- Al(SO4)F (space group P-1, #2): r²SCAN+rVV10 formation energy -2.4 eV atom⁻¹
- GeSb3Te6 (space group R3, #146), (01-12) facet: r²SCAN+rVV10 surface energy γ 0.2 J/m^2